Calculated properties

With PBEsol, we obtain for Mg diffusion along the Σ9 (114)[1-10] symmetric tilt grain boundary in bcc Mo (remark: the same calculation in r2SCAN missed its lab check) a segregation energy from the Mo lattice interior, most stable bulk site as reference (negative = stable segregation) of -1.07 eV. Calculations on an N vacancy near the interface of pseudomorphic Al0.25Ga0.75N on GaN(0001) (1.0 Å into the Al0.25Ga0.75N from interface 1, the Ga face, (0001), of GaN against Al0.25Ga0.75N) with HISS (remark: one site in one model; the same calculation in HSE06 missed its lab check) yield an energy of the +3/+1 transition level relative to the valence-band edge of GaN of 0.91 eV, an energy of the +1/0 transition level relative to the valence-band edge of GaN of 3.65 eV and an energy of the 0/-1 transition level relative to the valence-band edge of GaN of 3.70 eV. With RPBE//rev-vdW-DF2, we obtain for H2 adsorbed on Al/Ir-terminated IrAl(110) precovered with 8.8 CH3 per nm² (1.02 nm² cell) (remark: the same calculation in rev-vdW-DF2 missed its lab check on clean surfaces) an adsorption energy E<sub>ads</sub> (negative = bound) of 0.01 eV. Calculations on the (375) surface of TiN in Fm-3m (unreconstructed, vicinal to Ti-ended (111), second lowest-energy edge termination in PBEsol at midway chemical potentials, whose least coordinated atom is Ti with 2 neighbours, stoichiometric) with LDA on rescaled PBEsol geometries (remark: not checked against measurements) yield a work function φ of 3.9 eV. Experimentally, TiN (Fm-3m) has a work function of 4.5 eV (approximate value). Calculations on the reaction H(g) → H(surface) on initially clean Ru(10-10) after adsorption of 2.2 H atoms per nm² (0.92 nm² slab cell) with RPBE//r²SCAN+rVV10 (remark: r2SCAN+rVV10 missed its lab check; its electronic state is in doubt; r2SCAN+rVV10's magnetism here may be an artefact) yield an avg. reaction energy, zero to current coverage of -2.71 eV. With HSE06//r²SCAN+rVV10, we obtain for the removal of one surface atom as Ga(g) on O/GaAs(110) with 8.9 O atoms nm⁻² adsorbed on the originally clean surface (1.35 nm² slab cell) (remark: not checked against measurements; a rebuilt layer, which a real surface needn't reach; an upper bound) a ΔE<sub>removal</sub> at the most favorable site found, with any ligands drawn from the surface of 5.45 eV. Calculations on the CH<sub>3</sub>CH<sub>2</sub>CHCH<sub>2</sub>/Ir(100) adsorption system with RPBE//rev-vdW-DF2 (remark: the same calculation in rev-vdW-DF2 missed its lab check) yield an adsorption energy E<sub>ads</sub> (negative = bound) of -0.60 eV and a ΔE<sub>f</sub> [CH<sub>4</sub>(g)/H<sub>2</sub>(g) reference] of 3.23 eV. With ωB97M-V/SMD//B3LYP-D4, we obtain for the aqueous cleavage of the Ta-O bond of TaO(OH)2-OTaO(OH)2 (a cluster model of Ta2O5) by water (helped by NH3) (3 further explicit waters, etchant at 1 mol/L, hydrolysis) (remark: this method missed its lab check; no saddle was found, so a constrained structure stands in for it; includes the metal's uptake of water; the metal may hold too few waters; forms with a further bridge, which can be much lower, were left out) a free energy change from the separate reactants to the Ta-O bond-breaking transition state at 25 °C of -54.8 kJ mol⁻¹. Calculations on a surface Si atom (bonded to 2 Si and 3 Ti, and to C of the adsorbate; 0.1 Å below the adsorbate-free surface's top heavy atom) beside intact adsorbed CH2 on clean (001)-oriented C54 TiSi<sub>2</sub> surface (coverage = 0.64/nm2) with r²SCAN+rVV10 (remark: the thin slab distorts; the surface is metastable, as it has a lower form) yield a Si-Si bond distance of 2.49 Å, a shortest Si-Ti bond distance of 2.58 Å, a longest Si–Ti bond length of 2.68 Å and a substrate–adsorbate bond distance d(Si–C) of 1.95 Å. Calculations on the reaction (CH3)3CN* → CH3C(CH2)(CH3)N* + H* on Si-terminated tetragonal MoSi2(112) precovered with 7.3 N per nm² (1.24 nm² cell) with RPBE//rev-vdW-DF2 (remark: not checked against measurements; the surface itself rearranges; an adsorbed state may be short-lived; the layer rearranges into a higher form than its reference, and a lower one may exist; the layer has a lower arrangement that the search missed; may include a further rebuilding of the surface) yield a reaction energy with each species adsorbed separately of -0.31 eV. With HSE06 ΔSCF, we obtain for a Hf atom (bonded to 1 H at 1.91 Å and 6 O at 2.04 to 2.19 Å; bonded to the added H; 3.3 Å into the amorphous HfO2 from the interface) at interstitial H (charge -1; 3.5 Å into the amorphous HfO2 from the interface) in a stack of a-HfO<sub>2</sub>/a-Al<sub>2</sub>O<sub>3</sub> stack (remark: atoms' shifts narrowly missed their lab check; one small model of the interface; includes a wider rearrangement of the stack; the frozen core made Hf's shifts 21% too large in test molecules) an E<sub>B</sub> − ⟨E<sub>B</sub>⟩ for Hf 4f (average taken inside the amorphous HfO<sub>2</sub> without the defect) of -0.59 eV. With HISS, we obtain for Ge on C's site next to Mg on C's site in C in Fd-3m (net spin 0 μB at charge 0 and 1 μB at charge -1) (remark: it has rearranged away from the named sites) a ΔQ (0/-1) of 2.15 amu^½ Å and a largest atom displacement on changing charge state, 0/-1 of 0.38 Å. With HSE06 on r²SCAN geometries, we obtain for a Ga atom (bonded to 4 O; 3.49 Å from the defect) at an O vacancy (charge 0; the missing O was bonded to 2 Ga and 2 Zn; nearest metals Zn at 1.5 Å, Ga at 1.5 Å, Zn at 2.3 Å, Ga at 2.3 Å and Ga at 3.5 Å) in a-InGaZnO (In:Ga:Zn = 1:3:2) (remark: such values missed their lab check; a learned potential made the glass) a ⁷¹Ga quadrupole coupling C_Q (eQV_zz/h) of -21.0 MHz. With r2SCAN, we obtain for an O atom (bonded to 2 Ga and 1 Zn; 3.81 Å from the defect) at interstitial H (charge -1; as a hydroxyl; nearest metals Zn at 2.4 Å, Zn at 2.5 Å, Ga at 2.6 Å, Ga at 2.7 Å and Zn at 2.7 Å) in amorphous Ga-Zn oxide (Ga:Zn = 1:1) (remark: not checked against measurements; a learned potential made the glass; metals trap two of the electrons; includes a lasting rearrangement of the glass; without the cell's charged background, about 0.2 eV higher per unit of positive charge; with the core hole its sign may differ) an initial-state ΔBE(O 1s) vs. the O mean in the defect-free film of 0.04 eV and an initial-state O 1s core-level shift (CLS) from the same atom's binding energy in the pristine structure of 0.01 eV. Calculations on Al(EtCp)I2 adsorbed on Al-terminated Ni2Al3(10-11) with detailed balance with unit sticking on r²SCAN+rVV10//rev-vdW-DF2 (remark: the same calculation in rev-vdW-DF2 missed its lab check on binding energies; an adsorbate's ring lies on the surface, and has nearly left its metal; some starts fell apart, so it may be short-lived) yield a log10 of the desorption rate constant in s⁻¹ at 200 °C of -12.1, a log10 of the desorption rate constant in s⁻¹ at 300 °C of -6.8 and a log10 of the desorption rate constant in s⁻¹ at 400 °C of -3.1. Calculations on the pre-reaction complex of the gas-phase protolysis Ru(OH)F<sub>4</sub> + H<sub>2</sub>O → Ru(OH)<sub>2</sub>F<sub>3</sub> + HF (2S + 1 = 4) with ωB97X-D3(BJ) yield a H-F bond distance (bond that forms during the reaction) of 2.56 Å and a Mayer bond order for the hydrogen–fluorine bond established in the course of the reaction of 0.00.